Simulation summary

[PBE+D3(BJ)] In3Sb3SeTe8 in Cm, +1.6% biaxial strain in the (001) plane, other dimensions held: computed band gap Eg = 0.00 eV
[LAK] ordered Ta0.5Nb0.5Al3 in No. 65, -1.5% biaxial strain in the (010) plane: computed band gap Eg = 0.00 eV